First-principles data

monoclinic VCo3Ni2 (space group C2/m) by SevenNet-0 (machine-learned potential) (remark: doubtful: it relaxed to a cell whose proportions differ from the given one's by over 8%) => transverse speed of sound in a polycrystal 2.515 km/s, elastic Debye temperature 380.4 K
orthorhombic Fe4Si7Ge (space group Imm2) by r2SCAN => transverse speed of sound in a polycrystal 4.112 km/s, elastic Debye temperature 555.7 K
MgY2HfO6 (space group P21/c) by PBEsol => transverse speed of sound in a polycrystal 3.463 km/s, elastic Debye temperature 502.3 K
monoclinic CaCdV2O7 (space group C2) by MACE-MPA-0 (machine-learned potential) => transverse speed of sound in a polycrystal 2.795 km/s, elastic Debye temperature 377.1 K